DFT results

Task: estimate the HSE06 result for a W-on-Hf substitution next to a Lu-on-Hf substitution in monoclinic HfO2 (space group P2_1/c, #14) (ground-state structure at each charge state q) (remark: the supercell may bias an open shell's anisotropy; not checked against measurements).
Answer: lowest principal value of the elastic dipole (positive if it expands the crystal) (charge -1, Fermi level at the valence band top) 0.1 eV, middle principal value of the elastic dipole (positive if it expands the crystal) (charge -1, Fermi level at the valence band top) 2.3 eV and highest principal value of the elastic dipole (positive if it expands the crystal) (charge -1, Fermi level at the valence band top) 6.9 eV

Q: What does TASK give for a near-interface V_As at the cation-terminated In0.5Ga0.5As(001)/Al2O3 interface (4.9 Å into the In0.5Ga0.5As from interface 1, its upper cation-terminated (001) face against Al2O3) (remark: one site in one model; shallow levels aren't counted; includes a wider rearrangement of the stack)?
A: The stable charge with the Fermi level at the VBM of In0.5Ga0.5As is 1 e and the stable charge with the Fermi level at the CBM of In0.5Ga0.5As is -1 e.

Task: estimate the r²SCAN ΔSCF result for a Ga atom (with a share of the trapped electrons; neighbours O at 1.88, 1.94, 1.96 and 2.03 Å; nearest metal Ga at 2.57 Å; 4.29 Å from the defect) at interstitial H (charge -1; as a hydroxyl; nearest metals Ga at 2.4 Å, In at 2.4 Å, Ga at 2.5 Å, Zn at 2.6 Å and Ga at 2.7 Å) in amorphous In-Ga-Zn oxide (In:Ga:Zn = 1:4:1) (remark: not checked against measurements; a learned potential made the glass; metals trap two of the electrons, and in HSE06 such forms are almost never as stable as charge +1; without the cell's charged background, about 0.2 eV higher per unit of positive charge).
Answer: core-level Ga 2p binding-energy shift (relative to its element's mean in the defect-free film) 0.06 eV

Task: estimate the HSE06 on r²SCAN geometries result for an In atom (bonded to 5 O at 2.07 to 2.54 Å) in amorphous In-Ga-Zn-O (In:Ga:Zn = 4:1:1) (no defects, quench #6) (remark: such values missed their lab check, which had only other elements; a learned potential made the glass).
Answer: quadrupole coupling C_Q of ¹¹⁵In -182 MHz